- K2ScF5 [C2/m]: r²SCAN formation energy -3.7 eV/atom